Simulation summary

Ba2Ag5In3 (space group Ibam) / r2SCAN / Ba 5p PDOS per atom integrated over occupied states: 6.0 / occupied Ba 5p band centre relative to E$_{F}$: -13.99 eV / Ag 4d PDOS per atom integrated over occupied states: 9.8 / occupied Ag 4d band centre relative to E$_{F}$: -4.96 eV / In 5s PDOS per atom integrated over occupied states: 1.5 / occupied In 5s band centre relative to E$_{F}$: -5.51 eV
YAgZn$_{4}$ (space group No. 191) / r2SCAN / colour parameter L*: 85 / a* value: 6 / CIE 1976 b* coordinate: 18 / C* value in CIELAB color space: 19
LiGeF$_{5}$ (space group No. 15) / r2SCAN / Ge 4s PDOS per atom integrated over occupied states: 0.5 / VBM-referenced center of mass of the occupied Ge 4s partial DOS: -6.93 eV / Ge 4p PDOS per atom integrated over occupied states: 0.7 / VBM-referenced center of mass of the occupied Ge 4p partial DOS: -3.92 eV / F 2p PDOS per atom integrated over occupied states: 5.6 / VBM-referenced center of mass of the occupied F 2p partial DOS: -1.74 eV
TiNb3N4 (space group Pm-3m) / r2SCAN / abs. cross section per particle volume (small sphere in water, 400–700 nm): 31 μm²/μm³ / abs. cross section per particle volume (small sphere in water, 700–1350 nm): 0.83 μm²/μm³
SrPt$_{2}$InSb (space group No. 11) / r2SCAN / stiffness matrix element C$_{11}$: 132 GPa / stiffness matrix element C$_{12}$: 63.8 GPa / stiffness matrix element C$_{13}$: 82.9 GPa / stiffness matrix element C$_{22}$: 129 GPa / stiffness matrix element C$_{23}$: 89.6 GPa / stiffness matrix element C$_{33}$: 131 GPa
Sr$_{3}$CaCu (space group No. 11) / r2SCAN / cell volume per atom: 43.5 Å3/atom
KZnPd2F8 (space group P-1) / r2SCAN / saturation magnetization: 0.066 T
ZrSnS3 (space group P21/m) / r²SCAN+rVV10 / bulk modulus: 34 GPa